First-principles data

| crystal | space group | case | method | surface energy γ [J/m²] |
|---|---|---|---|---|
| rhombohedral molybdenum diboride | - | (01-15) surface plane | r2SCAN+rVV10 | 3.25 |
| CuH | P63mc | (11-20) surface | r2SCAN+rVV10 | 0.75 |